First-principles data

* interstitial boron at the commensurate interface between C54-phase TiSi2(001) and titanium-terminated TiN(111), most stable interstitial site, one solute atom per 1.38 nm², matched at 7:19 surface cells, rotated by 4.2°, TiN strained by -3.1% and -3.6%, with a the shortest axis and c the longest: r²SCAN (remark: not checked against measurements; an idealized interface, with no sites tried inside the TiN; may not be fully relaxed; the host has moments that may be an artifact; the interface was relaxed in a higher electronic state) ΔE for moving the solute from an interstitial site in bulk TiSi2 to the segregation site (negative = downhill) -1.21 eV
* amorphous oxide with a metal composition of In:Ga:Zn = 4:1:1, metal with a share of the trapped electrons at an O vacancy (charge 0): r²SCAN (remark: such values missed their lab check, which had only other elements; a learned potential made the glass; some sites may ionize in a larger cell; some sites aren't minima in HSE06; some sites include a lasting rearrangement of the glass) mean absolute nuclear quadrupole coupling constant C_Q of indium-115 across 16 sites where that atom is indium 233 MHz, ¹¹⁵In C_Q magnitude (min. of 16 In sites) 105 MHz, maximum magnitude of the ¹¹⁵In quadrupolar coupling constant C_Q over 16 In sites 327 MHz, site-to-site variation in the absolute ¹¹⁵In quadrupole coupling constant C_Q (1σ, 16 indium sites) 65 MHz, absolute value of C_Q(¹¹⁵In), averaged over the 11 sites with 4-fold oxygen coordination 253 MHz, absolute value of C_Q(¹¹⁵In), averaged over the 3 sites with 5-fold oxygen coordination 188 MHz
* gaseous AlMe3(NH3): PBE0-D3(BJ) d(Al-C), centre to ligand 1.980 angstrom, d(Al-N), centre to ligand 2.078 angstrom, intrinsic atomic orbital charge on the central Al 1.08 e, net Bader charge on the Al center 2.35 e
* gas-phase reaction PCl2Br⁻ → PClBr + Cl⁻: ωB97M-V//ωB97X-D3(BJ) (remark: not checked against measurements) 0 K dissociation energy 1.14 eV
* gaseous As(CF3)3, name: tris(trifluoromethyl)arsine: binary-encounter-Bethe (BEB) theory on Hartree-Fock orbitals with an ωB97M-V threshold (remark: not checked against measurements) maximum total EI cross section 14.6 Å², electron energy at which the ionization cross section peaks 119 eV
* Ga1 In1 O4 Zn1 (R3m, No. 160), Zr_Ga center, ordered model, charge +1, no free-carrier scattering, 1e20 defects/cm³, averaged over directions: PBEsol (partly with r²SCAN force constants) + T-matrix and Boltzmann transport (remark: the same calculation in r2SCAN missed its lab check on dopants that give free carriers; the defect's scattering is probably a little low; the real, disordered material conducts heat much less well) κ_lat at 300 K with the defect modeled as a pure force-constant perturbation 22.3 W/m-K
* N on O's site in amorphous In-Ga-Zn oxide (In:Ga:Zn = 1:2:1), at an O site originally bonded to Ga at 1.88 Å, Ga at 1.93 Å, Ga at 1.98 Å: HISS (remark: a learned potential made the glass; not checked against measurements, and a related check on crystals missed; one site in one model; includes a lasting rearrangement of the glass) energy of reaction of ½N2 with the oxygen vacancy of charge 0 to give a filled site of charge -1 (Fermi level at the bottom of the conduction band, negative if energetically favourable) -1.13 eV, energy of reaction of ½N2 with the oxygen vacancy of charge +2 to give a filled site of charge -1 (Fermi level at the bottom of the conduction band, negative if energetically favourable) -1.19 eV
* aqueous-phase Si–Br scission of SiH3-Br by the OH⁻ ion, 3 further explicit waters, etchant at 1 mol/L, direct path with no adduct: LC-ωPBE-D3(BJ)/SMD//B3LYP-D4 (remark: this method missed its lab check) reactant-complex free energy at 25 °C, referenced to the free reactants 31.1 kJ/mol, relative free energy of the product complex (PC) at 25 °C, with the sum of the isolated reactants set to zero -99.4 kJ/mol
* *AlH(CH3)2Br → *AlH(CH3)2 + *Br on Al3Ti(110) (Al-terminated): RPBE//rev-vdW-DF2 (remark: this method puts whole depositions too far uphill) energy change of the surface reaction, each species adsorbed on its own -0.13 eV
* substitutional defect Y_S in an unsupported 2H-WS2 sheet one monolayer thick: HSE06 (remark: such sites, shapes and spins missed their lab check) Y–W bond length to the nearest neighbor (q = +1) 2.99 angstrom, net Bader charge of Y in the +1 charge state 1.69 e, net spin polarization N_↑ − N_↓ in the 0 charge state 1 μ_B, Y–W bond length to the nearest neighbor (q = 0) 2.87 angstrom, net Bader charge of Y in the 0 charge state 1.59 e, net spin polarization N_↑ − N_↓ in the -1 charge state 0.0 μ_B
* O in place of one Rh atom 4.5 Å below the stepped Rh(211) surface, O relaxes off the site: rev-vdW-DF2 perpendicular height of oxygen measured from the outermost atoms of the clean surface -3.61 angstrom, off-centre displacement of the oxygen atom 0.99 angstrom, d_min(O–Rh) 1.99 angstrom, Bader charge of the oxygen atom -0.75 e, greatest distance moved by a host atom 0.06 angstrom
* Nb1 O2 (I41/a, No. 88): rev-vdW-DF2 minimum Nb-Nb distance 2.721 angstrom, minimum Nb-O distance 1.933 angstrom, minimum O-O distance 2.695 angstrom
* amorphous SiO2 with one OH group to six Si (modelled as Si36O75H6), reaction Si-O + HCl → Si-Cl + H-O of one molecule with one Si-O bond, lowest found in a search over such bonds: PBE0-D3(BJ) on r²SCAN+rVV10 geometries (remark: barely checked against measurements; the glass is a bond-switching model; probably about 0.2 eV too low, to judge by coupled cluster on molecules; a higher saddle may lie on the way) transition state energy E_TS (referenced to the free gas and pristine glass) 0.68 eV
* one Ga atom on a free-standing octahedral (1T) TiS2 monolayer missing one S atom from the upper face and a nearest S atom from the lower face: RPBE on r²SCAN+rVV10 geometries (remark: the same calculation in r2SCAN+rVV10 missed its lab check; the empty opening is metastable) E_bind at the most favourable binding site, free-atom reference, positive when bound 2.25 eV, saddle-point energy for permeation relative to the free atom -0.52 eV, most favorable site energy, adatom on the perfect sheet as reference 0.22 eV, energy of the penetration transition state referenced to the adatom on the pristine sheet 1.95 eV
* second transition state in the aqueous cleavage of the Si-N bond of Si(SiH3)(NH2)2-NHSiH3 (a cluster model of silicon-rich nitride) by F⁻, 3 further explicit waters, etchant at 1 mol/L, associative path; at this point: H transfer: B3LYP-D4/C-PCM length of the Si–N bond to the leaving group 1.971 angstrom, imaginary frequency magnitude 960 cm^-1
* Si (Fd-3m, No. 227), ordered alloy formed by replacing 1 out of every 2 Si atoms with Ge, neutral SiGe cell of symmetry F-43m, in shear on (111) along [11-2], other stresses relaxed: r²SCAN E_strain at shear strain γ = 1.4% 0.7 meV atom⁻¹, E_strain at shear strain γ = 3.5% 4.4 meV atom⁻¹, E_strain at shear strain γ = 7% 17.0 meV atom⁻¹, E_strain at shear strain γ = 10.5% 36.8 meV atom⁻¹, E_strain at shear strain γ = 14% 62.6 meV atom⁻¹, E_strain at shear strain γ = 17.5% 93.1 meV atom⁻¹